## orthorhombic Cu3Ba2P4 (110) surface (Ibam), terminated by Ba over P and, on the other side, terminated by P over 2 Cu
DFT-r2SCAN results
avg. surface energy γs: 0.59 J m-2
average of the principal surface stresses (mean of both faces, tension positive): 0.6 N/m